Formula, System, Theory, Remark, Result
reaction SiH3N(CH3)2* → N(CH3)2* + SiH3* on Ni-terminated δ-Ni2Si(100) (axes b < a < c) precovered with 5.7 Cl per nm², cell cross-section 1.05 nm^2, harmonic transition-state theory on r2SCAN+rVV10//rev-vdW-DF2, "the same calculation in rev-vdW-DF2 missed its lab check on clean surfaces' barriers; the layer rearranges into a higher form than its reference, and a lower one may exist; may be too fast, as any rise to the separated fragments isn't counted", "log₁₀ of the reaction probability per gas-surface collision at 300 °C, without blocking by the layer 0.0"
the reaction AlI3* → AlI2* + I* on Al/Co-terminated CoAl(110) precovered with 3.3 PF3 per nm², 0.91 nm² cell, harmonic transition-state theory on r2SCAN+rVV10//rev-vdW-DF2, "the same calculation in rev-vdW-DF2 missed its lab check on clean surfaces' barriers; the layer rearranges into a higher form than its reference, and a lower one may exist; the slab's lower magnetic state isn't used; may be too fast, as any rise to the separated fragments isn't counted", "log₁₀ of the reaction probability per gas-surface collision at 300 °C, without blocking by the layer 0.0"
CH₃CH₂I* → CH₂CH₂I* + H* on Ru(0001) precovered with 2.9 CH₂CHCH₂/nm², cell cross-section 1.02 nm^2, harmonic transition-state theory on r2SCAN+rVV10//rev-vdW-DF2, the same calculation in rev-vdW-DF2 missed its lab check on clean surfaces' barriers; any barrier to entering the layer is left out, "log₁₀ of the reaction probability per gas-surface collision at 300 °C, without blocking by the layer -0.1"
bond cleavage in CH₃CH₂OH* to yield CH₃CH₂O* and H* on Rh(111) with an acetylacetonate adlayer of 1.9 ligands nm⁻², "1.57 nm² cell, acac: acetylacetonate", harmonic transition-state theory on RPBE//rev-vdW-DF2, "the barrier may be too high, as the path starts above the reactants' lowest state; any barrier to entering the layer is left out", "log₁₀ of the reaction probability per gas-surface collision at 300 °C, without blocking by the layer -14.8"
"Al(CH₃)₂Cl* ⟶ Al(CH₃)₂* + Cl* on a 2.5 nm⁻² EtCp-precovered, Al-terminated RuAl(100) surface", cell cross-section 1.61 nm^2, harmonic transition-state theory on optB88-vdW//rev-vdW-DF2, "the same calculation in rev-vdW-DF2 missed its lab check on clean surfaces' barriers; the saddle has no imaginary mode on a rigid slab; the layer rearranges into a higher form than its reference, and a lower one may exist; the search may have missed a lower arrangement of the layer; any barrier to entering the layer is left out; may be too fast, as any rise to the separated fragments isn't counted", "log₁₀ of the reaction probability per gas-surface collision at 300 °C, without blocking by the layer -0.5"
Cl loss from SiHCl₃* to give SiHCl₂* and Cl* on the Si-terminated (101̄2) facet of NbSi₂ already carrying 13.7 Si adatoms per nm², cell cross-section 1.53 nm^2, harmonic transition-state theory on RPBE//rev-vdW-DF2, the layer has a lower arrangement that the search missed, "log10 γ at 300 °C, γ = reaction probability per gas-surface collision -16.2"
the reaction Co(CH2CHCH2)(CO)3* → Co(CH2CHCH2)(CO)2* + CO* on Co/Si-terminated CoSi(100) precovered with 2.6 CH2CHCH2 per nm², 1.56 nm² cell, harmonic transition-state theory on RPBE//rev-vdW-DF2, "the barrier may be too high, as the path starts above the reactants' lowest state; any barrier to entering the layer is left out; may be too fast, as any rise to the separated fragments isn't counted", "log₁₀ of the reaction probability per gas-surface collision at 300 °C, without blocking by the layer -23.6"
reaction Ir(MeCp)(cod)* → Ir(cyclo[CCH2CH2CHCHCH2CH2CH])(MeCp)* + H* on Ir(211) precovered with 5.5 H per nm², "1.82 nm² cell, cod: 1,5-cyclooctadiene", harmonic transition-state theory on optB88-vdW//rev-vdW-DF2, "the same calculation in rev-vdW-DF2 missed its lab check on clean surfaces' barriers; the barrier may be far too high, as the path may not begin at the reactant's lowest pose; any barrier to entering the layer is left out; may be too fast, as any rise to the separated fragments isn't counted", "log₁₀ of the reaction probability per gas-surface collision at 300 °C, without blocking by the layer 0.0"
reaction Sc(N(CH3)2)3* → Sc(CH3NCH2)(N(CH3)2)2* + H* on Al/Sc-terminated Al3Sc(111) precovered with 3.4 N(CH3)2 per nm², cell cross-section 2.03 nm^2, harmonic transition-state theory on rev-vdW-DF2, "this method missed its lab check on clean surfaces' barriers; the surface itself rearranges; the layer rearranges into a higher form than its reference, and a lower one may exist; may be too fast, as any rise to the separated fragments isn't counted", "log₁₀ of the reaction probability per gas-surface collision at 300 °C, without blocking by the layer -4.0"
the reaction SiHCl3* → SiHCl2* + Cl* on Si-terminated tetragonal MoSi2(112) precovered with 4.0 PF3 per nm², 1.24 nm² cell, harmonic transition-state theory on optB88-vdW//rev-vdW-DF2, "the same calculation in rev-vdW-DF2 missed its lab check on clean surfaces' barriers; the layer has a lower arrangement that the search missed; the search may have missed a lower arrangement of the layer; any barrier to entering the layer is left out; only an estimate, as no saddle converged", "log₁₀ of the reaction probability per gas-surface collision at 300 °C, without blocking by the layer -5.1"
the reaction TiBr4* → TiBr3* + Br* on Al-terminated Al3Ti(110) precovered with 7.1 CH3 per nm², 1.4 nm² cell, harmonic transition-state theory on rev-vdW-DF2, "this method missed its lab check on clean surfaces' barriers; the layer has a lower arrangement that the search missed; the search may have missed a lower arrangement of the layer; the layer is metastable; getting through the layer probably has a higher barrier; may be too fast, as any rise to the separated fragments isn't counted", "log₁₀ of the reaction probability per gas-surface collision at 300 °C, without blocking by the layer -12.0"
Al(C₂H₅)₃* → Al(C₂H₅)₂* + C₂H₅* on Al/Ir-terminated IrAl(110) with 15.6 Ir/nm² preadsorbed, cell cross-section 1.02 nm^2, harmonic transition-state theory on RPBE//rev-vdW-DF2, "no saddle, as the path falls straight to the products; may be too fast, as any rise to the separated fragments isn't counted", "log10 γ at 300 °C, γ = reaction probability per gas-surface collision 0.0"
reaction RuCl2(CO)3* → RuCl2(CO)2* + CO* on Ru/Si-terminated CsCl-type RuSi(110) precovered with 6.2 CH3 per nm², cell cross-section 0.97 nm^2, harmonic transition-state theory on optB88-vdW//rev-vdW-DF2, "the same calculation in rev-vdW-DF2 missed its lab check on clean surfaces' barriers; the surface itself rearranges; the layer rearranges into a higher form than its reference, and a lower one may exist; may be too fast, as any rise to the separated fragments isn't counted", "log₁₀ of the reaction probability per gas-surface collision at 300 °C, without blocking by the layer 0.0"
reaction Ti(N(CH3)2)2Cl2* → Ti(N(CH3)2)2Cl* + Cl* on Si-terminated C54-TiSi2(111) precovered with 13.9 H per nm², cell cross-section 1.36 nm^2, harmonic transition-state theory on optB88-vdW//rev-vdW-DF2, "the same calculation in rev-vdW-DF2 missed its lab check on clean surfaces' barriers; the surface itself rearranges; may include a further rebuilding of the surface; any barrier to entering the layer is left out; may be too fast, as any rise to the separated fragments isn't counted", "log₁₀ of the reaction probability per gas-surface collision at 300 °C, without blocking by the layer -7.5"
surface reaction SiF₃N(CH₃)₂(a) → N(CH₃)₂(a) + SiF₃(a) over Si-terminated IrSi(011) (axes b < a < c), -, harmonic transition-state theory on optB88-vdW//rev-vdW-DF2, the same calculation in rev-vdW-DF2 missed its lab check on barriers, "log10 γ at 300 °C, γ = reaction probability per gas-surface collision -0.3"
the reaction MoO2Cl2* → MoOCl2* + O* on Si-terminated Mo3Si(110) precovered with 8.9 Si per nm², 1.35 nm² cell, harmonic transition-state theory on RPBE//rev-vdW-DF2, "may be too fast, as any rise to the separated fragments isn't counted", "log10 γ at 300 °C, γ = reaction probability per gas-surface collision -1.1"
the reaction Mo(CH2CHCH2)Cp(CO)2* → MoCp(CO)2* + CH2CHCH2* on Mo(110) precovered with 11.4 O per nm², 1.75 nm² cell, harmonic transition-state theory on r2SCAN+rVV10//rev-vdW-DF2, "the same calculation in rev-vdW-DF2 missed its lab check on clean surfaces' barriers; the layer has a lower arrangement that the search missed; the layer rearranges into a higher form than its reference, and a lower one may exist; may be too fast, as any rise to the separated fragments isn't counted", "log₁₀ of the reaction probability per gas-surface collision at 300 °C, without blocking by the layer 0.0"
reaction RhCl₃* → RhCl₂* + Cl* on Si-terminated MnP-type RhSi(011) (axes b < a < c) precovered with 20.2 Rh per nm², cell cross-section 1.58 nm^2, harmonic transition-state theory on r2SCAN+rVV10//rev-vdW-DF2, "the same calculation in rev-vdW-DF2 missed its lab check on clean surfaces' barriers; the saddle is mainly another motion than the bond's breaking; may be too fast, as any rise to the separated fragments isn't counted", "log10 γ at 300 °C, γ = reaction probability per gas-surface collision 0.0"
surface reaction Si₃H₈(a) → SiH₃SiH₂SiH₂(a) + H(a) on the Si termination of HfSi(210) (unit cell axes b < c < a), -, harmonic transition-state theory on rev-vdW-DF2, this method missed its lab check on barriers, "log10 γ at 300 °C, γ = reaction probability per gas-surface collision 0.0"
reaction NiCp2* → Ni(Cp)* + (Cp)* on Ni/Si-terminated NiSi(111) precovered with 1.3 (Cp) per nm², cell cross-section 1.54 nm^2, harmonic transition-state theory on rev-vdW-DF2, "this method missed its lab check on clean surfaces' barriers; any barrier to entering the layer is left out; the saddle is mainly another motion than the bond's breaking; may be too fast, as any rise to the separated fragments isn't counted", "log₁₀ of the reaction probability per gas-surface collision at 300 °C, without blocking by the layer -1.0"
the reaction SiH3N(CH3)2* → SiH2N(CH3)2* + H* on Si-terminated NiSi2(111) precovered with 7.8 CO per nm², 1.15 nm² cell, harmonic transition-state theory on optB88-vdW//rev-vdW-DF2, "the same calculation in rev-vdW-DF2 missed its lab check on clean surfaces' barriers; the layer has a lower arrangement that the search missed; the layer is metastable; any barrier to entering the layer is left out; may be too fast, as any rise to the separated fragments isn't counted", "log₁₀ of the reaction probability per gas-surface collision at 300 °C, without blocking by the layer -5.3"
WBr₅* → WBr₄* + Br* over Si-terminated tetragonal WSi₂(112) in the presence of 3.2 N(CH₃)₂ per nm², cell cross-section 1.24 nm^2, harmonic transition-state theory on RPBE//rev-vdW-DF2, "the barrier may be too high, as the path starts above the reactants' lowest state; the surface itself rearranges; the layer rearranges into a higher form than its reference, and a lower one may exist; may be too fast, as any rise to the separated fragments isn't counted", "log₁₀ of the reaction probability per gas-surface collision at 300 °C, without blocking by the layer -26.5"
the reaction H2* → 2 H* on Al/Rh-terminated RhAl(110) precovered with 6.9 Cl per nm², 1.01 nm² cell, harmonic transition-state theory on rev-vdW-DF2, this method missed its lab check on clean surfaces' barriers; any barrier to entering the layer is left out, "log₁₀ of the reaction probability per gas-surface collision at 300 °C, without blocking by the layer -0.1"
the reaction HCl* → Cl* + H* on Si-terminated TaSi2(10-12) precovered with 5.2 Cl per nm², 1.53 nm² cell, harmonic transition-state theory on optB88-vdW//rev-vdW-DF2, the same calculation in rev-vdW-DF2 missed its lab check on clean surfaces' barriers; any barrier to entering the layer is left out, "log₁₀ of the reaction probability per gas-surface collision at 300 °C, without blocking by the layer -1.3"
reaction AlI3* → AlI2* + I* on Al-terminated θ-CuAl2(001) precovered with 15.7 Al per nm², cell cross-section 1.46 nm^2, harmonic transition-state theory on r2SCAN+rVV10//rev-vdW-DF2, "the same calculation in rev-vdW-DF2 missed its lab check on clean surfaces' barriers; may be too fast, as any rise to the separated fragments isn't counted", "log10 γ at 300 °C, γ = reaction probability per gas-surface collision 0.0"
the reaction Ni(PF3)4* → Ni(PF3)3* + PF3* on Al/Ni-terminated NiAl(110) precovered with 1.8 CH3CH(CH2)CH3 per nm², 1.64 nm² cell, harmonic transition-state theory on RPBE//rev-vdW-DF2, "only an estimate, as no saddle converged; may be too fast, as any rise to the separated fragments isn't counted", "log₁₀ of the reaction probability per gas-surface collision at 300 °C, without blocking by the layer -27.2"
reaction TiCpCl3* → TiCl3* + (Cp)* on Al-terminated γ-TiAl(110) precovered with 6.6 H per nm², cell cross-section 1.37 nm^2, harmonic transition-state theory on optB88-vdW//rev-vdW-DF2, "the same calculation in rev-vdW-DF2 missed its lab check on clean surfaces' barriers; counts from the reactant's rearranged layer; the top may be too high, as its layer is in a higher form than the reactant's; DFT didn't follow the whole path; may be too fast, as any rise to the separated fragments isn't counted", "log₁₀ of the reaction probability per gas-surface collision at 300 °C, without blocking by the layer 0.0"